Relaxed structures from a DFT study of an O vacancy near the interface of HfSiO4 on Si(001)

They can include metastable forms and reference structures, such as a clean host or a free molecule. Learned potentials proposed many of the starting structures, and made any amorphous part.

A periodic cell (H8Hf38O175Si246, charge +2), relaxed in HSE06:
467
Lattice="10.8885 10.8885 0 -10.8885 10.8885 0 -1.2979 0.0441 32.6726" pbc="T T T"
O 1.184 3.953 0.101
O 3.571 6.832 0.102
O 9.236 12.322 0.133
O 1.187 14.853 0.083
O 3.59 17.719 0.08
O -1.642 12.33 0.152
Si 0.229 5.233 0.484
Si 4.798 5.787 0.477
Si -5.267 10.277 0.458
Si 5.624 10.278 0.51
Si 0.235 16.133 0.495
Si 4.813 16.673 0.463
Si -3.474 8.678 0.642
Si 8.089 13.39 0.604
Si 7.411 8.673 0.66
Si -0.549 11.258 0.747
Si 10.343 11.251 0.701
Si -2.778 13.406 0.654
Si 2.554 18.835 0.734
Si 2.265 2.898 0.76
Si 2.529 7.938 0.754
Si 2.252 13.789 0.762
Si -1.589 4.188 1.722
Si -4.448 6.893 1.805
Si 6.435 6.887 1.815
Si -4.401 12.144 1.78
Si 6.489 12.152 1.791
Si -1.566 15.083 1.761
Si 3.828 4.157 1.924
Si -7.043 9.544 1.864
Si 3.829 9.538 1.879
Si -1.72 9.589 1.91
Si 9.182 9.589 1.897
Si 3.831 15.045 1.912
Si 1.031 1.425 2.056
Si 1.086 6.735 2.083
Si 1.028 12.331 2.085
Si 1.108 17.637 2.075
Si -3.011 5.5 3.095
Si -3.01 16.392 3.108
Si -0.344 8.189 3.239
Si -8.427 10.895 3.239
Si -5.699 13.584 3.164
Si 5.186 13.589 3.168
Si -0.335 19.08 3.235
Si -0.327 2.859 3.289
Si -5.769 8.166 3.295
Si 5.114 8.161 3.303
Si -3.044 10.931 3.304
Si 2.458 10.9 3.251
Si 7.859 10.932 3.299
Si -0.318 13.76 3.326
Si 2.495 5.437 3.402
Si 2.504 16.33 3.397
Si -4.329 14.982 4.508
Si 6.561 14.986 4.506
Si -1.703 6.823 4.571
Si -4.393 9.542 4.634
Si 1.074 9.534 4.582
Si 6.498 9.544 4.627
Si -7.083 12.28 4.582
Si -1.67 12.326 4.621
Si 3.807 12.282 4.588
Si 9.225 12.327 4.616
Si -1.699 17.719 4.573
Si 1.08 20.423 4.58
Si 1.068 4.108 4.688
Si 3.815 6.832 4.712
Si 1.083 15.009 4.704
Si 3.822 17.725 4.708
Si -0.278 10.928 5.928
Si 10.616 10.93 5.928
Si 2.44 2.716 5.981
Si -0.317 5.497 5.966
Si -3.026 8.174 5.971
Si 2.418 8.205 5.997
Si 7.863 8.178 5.971
Si -5.748 10.922 5.97
Si 5.146 10.921 5.968
Si 2.447 13.607 5.991
Si -3.017 13.669 5.97
Si 7.876 13.668 5.965
Si -5.673 16.321 5.951
Si 5.219 16.325 5.951
Si -0.315 16.393 5.973
Si 2.421 19.094 5.997
Si -1.646 4.122 7.337
Si -4.353 6.804 7.35
Si 1.053 6.838 7.324
Si -7.098 9.566 7.348
Si -1.636 9.553 7.282
Si 3.791 9.564 7.345
Si 9.253 9.557 7.282
Si 1.079 12.249 7.338
Si -9.807 12.251 7.34
Si -4.372 12.286 7.307
Si 6.52 12.284 7.304
Si -7.068 14.983 7.3
Si -1.648 15.012 7.338
Si 3.828 14.985 7.303
Si -4.356 17.692 7.346
Si 1.054 17.732 7.33
Si 2.445 5.466 8.641
Si -3.002 10.905 8.64
Si 7.884 10.905 8.642
Si 2.447 16.355 8.64
Si -0.279 2.746 8.685
Si -2.99 5.463 8.722
Si -5.729 8.182 8.689
Si -0.289 8.205 8.668
Si 5.156 8.179 8.69
Si -8.451 10.911 8.721
Si 2.436 10.907 8.717
Si -5.718 13.64 8.671
Si -0.281 13.631 8.683
Si 5.177 13.637 8.671
Si -2.996 16.351 8.722
Si -0.294 19.097 8.673
Si -1.664 1.369 10.015
Si 1.113 4.112 10.024
Si -7.106 6.813 10.032
Si 3.778 6.812 10.037
Si -1.624 6.851 10.044
Si -4.338 9.547 10.03
Si 6.546 9.544 10.031
Si -7.055 12.288 10.035
Si -1.664 12.256 10.018
Si 3.832 12.283 10.028
Si 1.112 14.997 10.016
Si -1.636 17.741 10.046
Si -4.367 4.09 10.057
Si -9.819 9.529 10.05
Si 1.072 9.523 10.052
Si -4.375 14.982 10.061
Si -3.025 2.698 11.404
Si -5.733 5.468 11.394
Si -0.241 5.492 11.37
Si -8.456 8.166 11.412
Si -2.987 8.19 11.418
Si 2.429 8.162 11.424
Si -11.2 10.891 11.366
Si -5.691 10.922 11.381
Si -0.306 10.89 11.367
Si 5.188 10.917 11.381
Si -3.033 13.584 11.404
Si -8.387 13.664 11.387
Si 2.503 13.66 11.377
Si -5.742 16.357 11.405
Si -0.246 16.375 11.357
Si -3.002 19.074 11.428
Si -1.627 4.108 12.644
Si 1.121 12.25 12.621
Si -9.775 12.251 12.62
Si -1.637 15 12.636
Si -4.373 6.821 12.747
Si -7.048 9.547 12.7
Si 3.837 9.543 12.712
Si 1.085 6.806 12.826
Si -1.637 9.555 12.794
Si -4.382 12.239 12.839
Si 6.508 12.236 12.823
Si -7.047 15.003 12.823
Si 3.848 14.999 12.804
Si -4.398 17.715 12.77
Si 1.082 17.695 12.797
Si -1.643 20.442 12.79
Si -0.218 2.746 13.905
Si -0.222 13.635 13.891
Si -3.011 5.393 14.026
Si -8.441 10.905 13.993
Si 2.451 10.909 14.008
Si -3.024 16.276 14.025
Si -5.702 8.235 14.109
Si -0.298 19.06 14.148
Si 2.483 5.469 14.201
Si -0.298 8.186 14.171
Si 5.155 8.236 14.153
Si -3.012 10.861 14.204
Si 7.864 10.861 14.193
Si -5.724 13.62 14.233
Si 5.181 13.629 14.215
Si 2.489 16.364 14.162
Si -1.553 1.44 15.271
Si -1.543 12.342 15.284
Si 1.075 4.015 15.39
Si -1.764 6.808 15.413
Si -9.717 9.541 15.409
Si 1.168 9.563 15.443
Si 1.063 14.933 15.353
Si -1.776 17.701 15.396
Si -7.005 6.854 15.507
Si -7.212 12.244 15.48
Si 3.722 12.242 15.475
Si -4.258 4.061 15.551
Si 3.84 6.865 15.573
Si -4.348 9.476 15.648
Si -4.272 14.953 15.558
Si 6.537 9.494 15.657
Si -0.465 5.278 16.565
Si -11.002 11.077 16.586
Si -0.089 11.125 16.622
Si -0.477 16.182 16.552
Si -5.249 5.856 16.681
Si -5.247 16.76 16.688
Si -2.504 2.961 16.771
Si -3.548 7.524 16.825
Si -8.108 8.484 16.81
Si -5.981 10.756 16.79
Si 4.916 10.757 16.839
Si 2.08 13.362 16.777
Si -2.509 13.858 16.775
Si -3.548 18.429 16.819
Si 2.742 8.523 16.891
Si -8.858 13.31 16.86
O -1.501 4.191 17.233
O -1.497 15.083 17.229
O -9.978 12.152 17.365
O 0.961 12.216 17.417
O -7.004 9.599 17.525
O 3.887 9.603 17.511
O 0.378 17.04 17.634
H -0.904 21.228 17.6
O 0.382 6.135 17.666
H -0.857 10.439 17.689
O -2.676 2.042 18.08
H -5.632 5.52 18.079
O -5.527 11.686 18.07
O -2.645 12.925 18.086
H -5.585 16.417 18.091
O 5.345 11.654 18.158
O -8.695 8.099 18.298
O -8.485 13.835 18.344
O 2.475 13.898 18.276
O -3.244 7.513 18.443
O 2.08 8.26 18.391
O -3.23 18.428 18.432
Hf 0.61 7.087 19.314
Hf 0.642 18.01 19.278
O 3.127 11.403 19.628
O -7.739 11.476 19.6
Si -6.121 11.846 19.554
O -0.923 8.518 19.707
Si 4.77 11.773 19.651
Hf 1.522 12.892 19.663
O -0.9 19.399 19.717
O -11.207 11.294 19.815
Hf -2.058 1.676 19.918
Hf -7.637 9.338 19.88
Hf -2.036 12.572 19.919
Hf -9.36 12.935 19.928
O -1.05 16.703 19.897
O -1.07 5.83 19.971
O -0.173 11.305 19.952
O -0.111 14.042 19.999
O -0.117 3.202 20.107
Hf 3.191 9.331 20.089
O 4.176 7.662 20.173
O 7.486 11.222 20.24
O -5.793 13.277 20.2
O -6.555 15.892 20.238
Hf -2.581 18.136 20.25
Hf -2.651 7.236 20.285
O -6.79 7.616 20.279
O -9.57 9.201 20.297
O -3.34 11.209 20.265
O -2.56 3.593 20.435
O 1.957 6.221 20.398
O -5.682 10.472 20.389
O 5.015 13.193 20.359
O -2.522 14.473 20.432
O 1.881 17.066 20.424
O 5.188 10.432 20.536
O 4.176 15.746 20.466
Si -0.189 20.691 20.477
O 1.271 9.129 20.597
Si -0.235 9.757 20.551
Si -1.11 15.214 20.606
Si -1.163 4.331 20.681
Si 3.528 6.298 20.798
Si 3.43 17.136 20.898
O -8.178 14.008 21.05
Si -6.641 14.452 20.968
O 2.58 13.689 21.127
O -3.352 8.905 21.171
O 7.746 8.949 21.217
Si 4.081 14.286 21.156
Si -4.283 10.306 21.362
Si 6.701 10.282 21.408
O -3.859 6.139 21.587
O -3.738 17.08 21.567
O -9.508 11.815 21.864
O -0.927 9.833 22.004
O -0.59 20.756 22.038
O -1.582 1.634 22.077
O -7.694 9.766 22.058
O -1.681 12.519 22.128
O -1.639 7.304 22.248
O -0.754 15.522 22.163
O -1.41 18.152 22.236
O -0.896 4.69 22.254
O 3.333 9.468 22.267
O 3.67 6.464 22.395
O -5.952 14.749 22.44
O 3.57 17.339 22.474
O 5.945 9.116 22.592
O -5.132 9.216 22.575
O -4.085 11.433 22.564
O 6.929 11.408 22.601
O 1.348 11.092 22.658
Si -8.227 11.188 22.706
O 4.69 14.483 22.683
O -7.096 12.274 22.939
Si -1.25 6.001 23.132
Hf -3.527 8.007 23.144
Si -3.027 12.512 23.118
Si 7.991 12.538 23.088
Si -1.058 16.811 23.096
Hf -3.251 18.809 23.135
Hf -4.337 5.045 23.224
Hf -4.226 15.88 23.218
O -3.6 3.089 23.35
Hf -6.768 8.185 23.304
Hf -0.52 11.224 23.255
Hf -11.083 11.276 23.275
O -3.602 13.97 23.338
Hf 4.501 7.988 23.351
Si 2.243 9.951 23.369
O -5.108 6.951 23.836
O 1.73 8.393 23.916
O -2.469 16.679 23.912
O -4.835 17.739 23.883
O -2.649 5.837 23.974
O -8.798 8.019 24.022
O 0.012 6.296 24.07
O -9.054 10.902 24.085
O 0.18 16.967 24.089
Hf -6.362 13.662 24.162
O 8.875 11.875 24.321
O -2.221 11.866 24.392
O -2.858 9.114 24.575
O 7.976 9.067 24.625
Hf 4.656 13.782 24.604
Si 1.218 7.036 24.796
O 2.605 10.61 24.79
O 5.519 12.04 24.814
Si 1.355 17.727 24.869
O -0.247 20.953 24.942
O -5.251 12.282 24.988
O 2.405 5.964 25.105
O -6.881 9.184 25.128
O -0.188 10.295 25.055
O -5.227 15.295 25.112
O -5.256 4.514 25.226
O 4.183 8.564 25.2
O -7.922 14.275 25.203
O 2.467 16.638 25.331
O 2.893 14.072 25.396
Hf -9.171 9.453 25.713
Hf 8.857 10.331 25.785
Hf -2.079 10.351 25.867
Si 2.523 4.658 26.102
O 0.862 18.607 26.13
O 0.817 7.728 26.182
Hf 1.602 9.528 26.162
Si 2.447 15.346 26.294
Si 5.813 11.88 26.392
Si -5.035 12.038 26.543
Si 4.553 9.069 26.674
Si -6.389 9.299 26.669
O 7.354 11.626 26.832
O -1.107 1.174 26.928
O 1.098 4.472 26.875
O 5.035 10.588 26.887
O -3.527 11.546 26.925
O 5.367 13.375 26.889
O -5.92 10.795 27.009
O 0.993 15.248 27.004
O -5.242 8.234 27.089
O -1.141 12.024 27.066
O 5.7 8.091 27.233
O -9.744 10.638 27.203
Hf -5.198 15.374 27.151
Hf -5.227 4.439 27.336
O 3.619 4.843 27.316
O -5.268 13.443 27.28
O -1.952 9.157 27.432
O -2.006 20.129 27.445
O -7.77 9.123 27.471
O 3.152 9.089 27.505
O 3.532 15.511 27.515
O 0.968 10.485 27.73
O -3.305 15.699 27.726
O -3.31 4.678 27.763
Si -10.718 11.691 27.802
Si 0.051 11.717 28.055
O -9.783 12.951 28.305
O 1.074 12.941 28.419
O -5.748 6.174 28.639
Si -5.13 7.685 28.635
Hf 8.364 11.983 28.613
Hf 0.59 4.158 28.702
Hf -2.643 11.997 28.744
O -1.322 3.225 28.844
Si 5.796 7.656 28.801
Hf 0.516 15.022 28.84
O -5.699 17.045 28.822
Si -2.462 8.882 28.934
O -1.402 14.152 28.878
Si -2.251 4.591 28.997
O -3.547 7.669 29.022
O -7.375 11.774 29.018
O 3.528 11.759 29.017
Si -2.312 15.544 28.991
Si -2.451 19.829 28.965
O -0.961 5.628 29.055
O -0.977 16.536 29.105
O -11.512 11.243 29.172
O -3.511 18.61 29.171
O -0.773 11.402 29.432
O -3.143 10.242 29.466
O 7.8 10.323 29.498
Si -8.609 12.631 29.501
O 5.239 14.713 29.46
O 1.576 5.745 29.644
O -6.034 8.593 29.587
Si 2.301 12.598 29.557
O 7.1 13.006 29.629
O -5.732 14.679 29.583
Hf 3.655 5.088 29.749
O 4.855 8.612 29.674
Hf -7.564 9.842 29.693
Hf 3.605 15.953 29.742
O 1.576 16.621 29.696
O -1.11 8.549 29.839
Hf 3.318 9.841 29.781
O -8.527 14.243 29.799
O -1.093 19.459 29.837
O -9.285 8.836 29.933
O -3.823 12.978 29.86
O 2.39 14.203 29.902
O 1.616 8.776 30.004
O -3.181 4.533 30.332
O -3.252 15.473 30.315
Si -4.366 3.398 30.389
Hf 0.152 7.025 30.443
O -9.331 11.613 30.54
Si -4.425 14.33 30.47
Hf 0.132 17.946 30.453
O 1.595 11.52 30.554
Hf -10.708 10.151 30.736
Hf 0.153 10.102 30.785
O 3.931 5.39 31.628
O -7.058 10.316 31.575
O 3.841 10.346 31.625
O 3.961 16.261 31.612
O -0.973 6.098 31.742
O -0.977 17.018 31.763
H -4.337 8.319 31.949
O 6.086 14.022 31.905
H 6.531 8.325 31.96
O -4.793 14.134 32.018
O 0.368 8.425 32.087
O -11.924 10.814 32.065
O 0.41 19.344 32.064
O -1 10.776 32.153
H -9.23 13.143 32.321
H 1.627 13.119 32.328

A periodic cell (H8Hf38O175Si246, charge +1, net moment 1 μB), relaxed in HSE06:
467
Lattice="10.8885 10.8885 0 -10.8885 10.8885 0 -1.2979 0.0441 32.6726" pbc="T T T"
O 1.187 3.941 0.089
O 3.589 6.812 0.092
O 9.239 12.308 0.128
O 1.192 14.821 0.094
O 3.6 17.697 0.074
O -1.638 12.313 0.16
Si 4.826 16.653 0.448
Si 0.233 5.224 0.477
Si 4.817 5.767 0.456
Si 5.625 10.243 0.473
Si -5.261 10.25 0.458
Si 0.245 16.111 0.472
Si -3.464 8.66 0.643
Si 7.421 8.653 0.65
Si -2.777 13.388 0.636
Si 8.085 13.373 0.595
Si 2.547 7.919 0.74
Si -0.537 11.233 0.71
Si 10.342 11.235 0.696
Si 2.558 18.807 0.726
Si 2.264 2.887 0.759
Si 2.272 13.773 0.766
Si -1.59 4.175 1.71
Si -1.565 15.071 1.74
Si -4.444 6.877 1.8
Si 6.442 6.871 1.808
Si -4.402 12.132 1.769
Si 6.483 12.127 1.77
Si 3.835 4.146 1.913
Si -7.045 9.525 1.857
Si 3.84 9.521 1.869
Si -1.705 9.575 1.899
Si 9.181 9.576 1.895
Si 3.84 15.038 1.913
Si 1.028 1.414 2.052
Si 1.097 6.724 2.073
Si 1.038 12.301 2.063
Si 1.106 17.617 2.063
Si -3.008 5.487 3.09
Si -3.004 16.378 3.099
Si -0.335 8.177 3.233
Si -8.426 10.883 3.231
Si 2.466 10.882 3.243
Si -5.698 13.572 3.157
Si 5.192 13.573 3.158
Si -0.331 19.066 3.226
Si -0.33 2.85 3.283
Si 5.121 8.148 3.296
Si -5.767 8.152 3.288
Si -3.036 10.921 3.29
Si 7.853 10.921 3.29
Si -0.314 13.739 3.299
Si 2.502 5.427 3.395
Si 2.506 16.32 3.392
Si -4.328 14.974 4.501
Si 6.561 14.975 4.499
Si -1.702 6.816 4.565
Si -4.391 9.536 4.623
Si 1.077 9.525 4.578
Si 6.497 9.535 4.624
Si -7.085 12.272 4.575
Si -1.668 12.319 4.61
Si 3.807 12.273 4.58
Si 9.219 12.319 4.607
Si -1.698 17.709 4.566
Si 1.079 20.415 4.572
Si 1.068 4.102 4.681
Si 3.817 6.825 4.707
Si 1.08 14.994 4.689
Si 3.82 17.719 4.704
Si -0.277 10.923 5.922
Si 10.612 10.924 5.918
Si -5.672 16.315 5.947
Si 5.217 16.318 5.944
Si 2.438 2.711 5.977
Si -0.317 5.492 5.962
Si -3.027 8.169 5.965
Si 2.419 8.199 5.994
Si 7.864 8.171 5.966
Si -5.747 10.915 5.962
Si 5.145 10.915 5.965
Si 2.445 13.601 5.983
Si -3.015 13.662 5.962
Si 7.874 13.663 5.961
Si -0.314 16.383 5.962
Si 2.42 19.09 5.991
Si -1.651 4.12 7.334
Si -4.359 6.801 7.344
Si 1.049 6.838 7.323
Si -7.103 9.565 7.342
Si -1.639 9.553 7.279
Si 3.787 9.563 7.343
Si 9.251 9.555 7.279
Si -9.815 12.247 7.334
Si 1.075 12.247 7.335
Si -4.376 12.284 7.301
Si 6.515 12.284 7.302
Si -7.071 14.981 7.296
Si -1.65 15.009 7.333
Si 3.822 14.984 7.298
Si -4.358 17.69 7.343
Si 1.051 17.73 7.321
Si 2.441 5.467 8.638
Si -3.007 10.907 8.637
Si 7.883 10.907 8.638
Si 2.442 16.358 8.636
Si -0.286 2.743 8.682
Si -2.998 5.462 8.72
Si -5.737 8.181 8.686
Si -0.294 8.207 8.669
Si 5.154 8.18 8.686
Si -8.458 10.909 8.717
Si 2.431 10.91 8.717
Si -5.721 13.639 8.669
Si -0.285 13.633 8.68
Si 5.171 13.64 8.669
Si -2.997 16.351 8.72
Si -0.294 19.097 8.668
Si -1.673 1.374 10.019
Si 1.104 4.113 10.016
Si -7.117 6.82 10.034
Si 3.772 6.819 10.034
Si -1.636 6.855 10.042
Si -4.349 9.551 10.025
Si 6.542 9.551 10.026
Si -7.068 12.291 10.031
Si -1.673 12.263 10.017
Si 3.824 12.292 10.028
Si 1.106 15.004 10.013
Si -1.635 17.744 10.042
Si -4.378 4.096 10.061
Si -9.826 9.531 10.054
Si 1.064 9.531 10.054
Si -4.379 14.984 10.06
Si -3.038 2.704 11.412
Si -5.748 5.476 11.399
Si -0.253 5.49 11.363
Si -8.466 8.17 11.422
Si -3.002 8.195 11.415
Si 2.425 8.171 11.423
Si -11.208 10.899 11.371
Si -5.704 10.927 11.377
Si -0.317 10.902 11.37
Si 5.186 10.928 11.376
Si -3.036 13.593 11.411
Si -8.399 13.67 11.384
Si 2.494 13.674 11.378
Si -5.747 16.363 11.401
Si -0.251 16.38 11.361
Si -3.001 19.083 11.417
Si -9.791 12.269 12.627
Si 1.105 12.275 12.621
Si -1.642 4.12 12.651
Si -7.059 9.561 12.707
Si 3.834 9.562 12.708
Si -1.638 15.009 12.65
Si -4.394 6.837 12.752
Si 1.073 6.809 12.81
Si -1.657 9.566 12.789
Si -4.399 12.248 12.833
Si 6.489 12.247 12.836
Si -7.057 15.012 12.817
Si 3.832 15.014 12.816
Si -4.391 17.724 12.754
Si 1.072 17.696 12.812
Si -1.657 20.453 12.794
Si -0.237 2.759 13.921
Si -0.225 13.655 13.919
Si -3.033 5.409 14.028
Si -8.448 10.93 13.997
Si 2.449 10.941 13.993
Si -3.029 16.295 14.03
Si -0.315 8.184 14.148
Si -5.719 8.252 14.126
Si 5.173 8.252 14.129
Si 2.471 5.479 14.19
Si -3.038 10.872 14.2
Si 7.847 10.868 14.205
Si -5.734 13.637 14.231
Si 5.157 13.641 14.232
Si 2.474 16.369 14.193
Si -0.316 19.068 14.152
Si -1.581 1.453 15.289
Si -1.57 12.345 15.277
Si 1.056 4.042 15.398
Si -1.795 6.833 15.408
Si -9.736 9.562 15.394
Si 1.155 9.576 15.382
Si 1.062 14.937 15.408
Si -1.795 17.72 15.416
Si -7.023 6.878 15.531
Si 3.865 6.875 15.527
Si -7.223 12.276 15.492
Si 3.672 12.281 15.497
Si -4.278 4.082 15.56
Si -4.278 14.966 15.556
Si -4.369 9.501 15.667
Si 6.524 9.495 15.678
Si -0.498 5.308 16.56
Si -11.019 11.086 16.585
Si -0.12 11.099 16.585
Si -0.493 16.203 16.571
Si -5.256 5.885 16.697
Si -5.257 16.767 16.693
Si -2.53 2.979 16.795
Si -8.144 8.523 16.817
Si 2.746 8.534 16.795
Si -5.999 10.794 16.815
Si 4.901 10.802 16.82
Si -2.52 13.867 16.78
Si -3.557 7.558 16.858
Si -8.884 13.335 16.869
Si 2.019 13.345 16.879
Si -3.556 18.433 16.876
O -1.522 4.211 17.228
O -1.518 15.099 17.227
O -9.988 12.16 17.343
O 0.908 12.172 17.356
O -7.043 9.644 17.53
O 3.848 9.65 17.522
H -0.89 10.356 17.612
H -0.9 21.232 17.613
O 0.313 6.185 17.659
O 0.316 17.076 17.675
O -2.696 2.092 18.124
H -5.637 5.532 18.089
O -5.549 11.712 18.103
O 5.35 11.718 18.115
O -2.667 12.954 18.094
H -5.643 16.405 18.079
O -8.775 8.178 18.292
O 2.09 8.205 18.262
O -8.535 13.868 18.356
O 2.376 13.864 18.373
O -3.242 7.57 18.472
O -3.245 18.422 18.488
Hf 0.598 7.165 19.287
Hf 0.596 18.049 19.312
O -7.747 11.537 19.627
O 3.157 11.523 19.621
Si -6.119 11.896 19.597
Si 4.786 11.88 19.613
O -0.347 0.466 19.838
O -0.95 8.577 19.769
Hf 3.216 9.396 19.835
O -0.284 11.35 19.84
O -0.96 19.443 19.772
Hf -7.687 9.411 19.866
Hf -2.042 12.627 19.942
Hf -2.077 1.743 19.973
O -1.083 5.9 19.999
Hf -9.378 13.001 19.971
Hf 1.516 12.964 19.959
O -1.061 16.772 20.012
O -0.146 3.259 20.145
O 4.161 7.718 20.065
O -6.757 7.722 20.172
O -5.809 13.337 20.228
O -0.099 14.148 20.151
O 1.954 6.248 20.3
Hf -2.627 7.335 20.324
O -9.615 9.249 20.311
O 1.298 9.219 20.322
O -3.389 11.312 20.291
O 7.501 11.272 20.303
O 5.087 13.299 20.308
O -6.546 15.933 20.262
O 4.33 15.899 20.381
O 1.941 17.129 20.358
Hf -2.639 18.169 20.351
O -2.585 3.668 20.491
Si -0.194 9.851 20.506
O -5.69 10.546 20.458
O 5.199 10.514 20.458
O -2.543 14.53 20.451
Si -0.234 20.743 20.492
Si -1.181 4.406 20.716
Si 3.518 6.368 20.725
Si -1.153 15.278 20.725
Si 3.497 17.24 20.805
Si -6.649 14.506 21.013
O -8.192 14.068 21.083
Si 4.225 14.456 21.103
O -3.285 9.022 21.247
O 2.705 13.966 21.153
O 7.599 8.975 21.262
Si 6.619 10.34 21.425
Si -4.266 10.396 21.422
O -3.848 6.261 21.618
O -3.827 17.11 21.659
O 1.406 11.827 21.895
O -9.531 11.858 21.885
O -1.634 1.708 22.145
O 3.186 9.739 22.053
O -7.731 9.785 22.056
O -0.584 9.912 22.066
O -1.534 12.542 22.1
O -0.635 20.816 22.051
O -0.905 4.757 22.282
O 3.608 6.59 22.302
O -1.61 7.379 22.337
O -0.913 15.621 22.297
O -1.59 18.247 22.34
O -7.276 6.56 22.384
O -5.985 14.757 22.506
O 5.739 9.219 22.598
O -5.143 9.28 22.592
O 6.867 11.447 22.636
O -3.952 11.468 22.648
O 4.854 14.653 22.622
Si -8.253 11.207 22.709
Si 2.686 11.157 22.702
O -7.088 12.259 22.928
Si -2.845 12.563 23.114
Hf -4.362 5.162 23.245
Si -1.229 6.053 23.201
Hf -3.525 8.076 23.172
Si 7.945 12.543 23.16
Si -1.223 16.925 23.215
Hf -3.539 18.87 23.182
Hf -6.78 8.244 23.301
Hf 4.143 8.174 23.343
Hf -11.105 11.3 23.308
Hf -0.163 11.302 23.311
Hf -4.322 15.909 23.326
O -3.511 14.006 23.358
O -3.73 3.029 23.552
O -5.125 7.003 23.847
O 5.74 6.943 23.891
O -2.651 5.871 24.005
O -8.816 8.022 24.021
O 2.087 7.999 24.04
O -2.632 16.789 24.047
O -9.069 10.918 24.092
O 1.912 10.945 24.123
O 0.018 6.222 24.184
Hf -6.35 13.582 24.213
O 0.048 17.084 24.173
O -1.959 11.893 24.344
O 8.855 11.853 24.356
Hf 4.904 13.747 24.517
O 7.842 9.101 24.666
O -3.014 9.156 24.661
Si 1.324 6.833 24.89
O -0.201 10.056 24.946
O 5.477 11.907 24.911
Si 1.332 17.735 24.877
O -0.254 20.924 24.937
O -5.233 12.207 25.013
O -5.204 4.592 25.225
O 2.405 5.668 25.226
O -6.908 9.21 25.156
O 3.98 9.181 25.201
O -5.267 15.257 25.163
O 2.433 16.598 25.231
O -7.906 14.017 25.342
O 3.117 14.088 25.289
Hf 1.763 9.434 25.742
Hf -9.152 9.453 25.717
Hf -1.997 10.339 25.803
Hf 8.85 10.292 25.788
Si 2.508 4.4 26.225
O 0.943 7.698 26.201
Si 2.547 15.309 26.195
O 0.937 18.599 26.184
Si 5.844 11.877 26.477
Si -4.972 11.986 26.567
Si 4.511 9.223 26.733
Si -6.368 9.272 26.689
O -3.432 11.578 26.901
O 7.392 11.587 26.859
O 5.507 13.427 26.851
O 1.095 15.129 26.912
O -1.089 1.159 26.959
O 1.061 4.279 26.962
O -1.046 12.058 26.961
O -5.268 8.146 27.069
O 5.634 8.12 27.093
O -5.803 10.72 27.071
O -9.715 10.643 27.198
O 1.216 10.645 27.218
O 5.056 10.68 27.166
Hf -5.186 15.304 27.218
Hf -5.175 4.485 27.295
O -5.259 13.377 27.3
O -1.897 9.183 27.407
O -7.303 15.509 27.447
O -1.941 20.083 27.431
O -7.745 9.132 27.506
O 3.134 9.079 27.543
O 3.588 15.541 27.451
O -3.268 15.608 27.733
O -3.259 4.676 27.771
Si -10.704 11.661 27.827
Si 0.214 11.659 27.836
O -9.777 12.895 28.401
O 1.125 12.903 28.416
Si -5.097 7.67 28.633
Hf 8.385 11.943 28.64
O -5.691 6.151 28.679
Si 5.786 7.63 28.657
Hf -2.48 11.986 28.675
O -5.71 17.015 28.683
Hf 0.592 4.084 28.805
Hf 0.593 14.98 28.755
O -1.323 3.173 28.912
Si -2.407 8.896 28.904
O -1.321 14.096 28.864
Si -2.435 19.772 28.929
Si -2.238 4.555 29.024
O -3.512 7.698 28.987
Si -2.246 15.483 28.977
O -3.518 18.56 29.022
O -0.937 5.576 29.096
O -7.363 11.73 29.054
O 3.535 11.744 29.088
O -0.921 16.487 29.053
O -11.496 11.178 29.186
O -0.588 11.186 29.193
O 5.247 14.675 29.441
O -3.04 10.268 29.463
O 7.816 10.258 29.482
O -6 8.576 29.586
O 4.892 8.558 29.603
Si -8.591 12.573 29.571
Si 2.301 12.583 29.597
O 7.102 12.955 29.647
O -5.638 14.685 29.553
O 1.619 16.6 29.629
Hf 3.675 5.028 29.728
O 1.606 5.702 29.669
Hf -7.555 9.79 29.69
Hf 3.349 9.786 29.706
Hf 3.643 15.934 29.719
O -1.086 8.499 29.825
O -3.708 12.963 29.779
O -1.102 19.388 29.835
O -9.285 8.777 29.925
O -8.491 14.181 29.889
O 2.405 14.2 29.892
O 1.617 8.789 29.953
O -3.189 4.497 30.344
O -3.162 15.433 30.32
Si -4.374 3.358 30.38
Hf 0.168 7.008 30.432
Si -4.335 14.282 30.43
Hf 0.166 17.898 30.41
O -9.313 11.538 30.595
O 1.571 11.558 30.622
Hf -10.709 10.092 30.75
Hf 0.186 10.097 30.76
O 3.962 5.371 31.611
O -7.044 10.264 31.578
O 3.85 10.264 31.591
O 3.972 16.246 31.598
O -0.964 6.098 31.746
O -0.94 16.974 31.732
H -4.335 8.303 31.948
O 6.072 13.994 31.899
H 6.546 8.299 31.953
O -4.758 14.073 31.964
O 0.402 8.415 32.07
O -11.929 10.779 32.066
O -1.039 10.782 32.073
O 0.411 19.301 32.057
H -9.234 13.121 32.327
H 1.67 13.12 32.339
